## BLaMoO₆ [P2₁]
DFT (r2SCAN) results
ΔEf: -2.83 eV per atom

## RaUO4 [Pbcm]
r2SCAN+U results
ΔEf: -3.36 eV per atom

## scandium vanadate [P2/c]
DFT (r2SCAN) results
ΔEf: -3.08 eV per atom

## Ge₂Te₃ [R3̄]
r2SCAN+rVV10 results
ΔEf: -0.05 eV per atom

## CuLu [Pnma]
r2SCAN+rVV10 results
ΔEf: -0.26 eV per atom

## Cs₆HfO₈Rb₂Sn [P1]
DFT (r2SCAN) results
ΔEf: -1.90 eV per atom

## FLi₃Nb₄O₇ [P6₃mc]
hybrid DFT (HSE06) results
ΔEf: -2.47 eV per atom

## PrFeOS2 [Pbcm]
DFT (r2SCAN) results
ΔEf: -1.86 eV per atom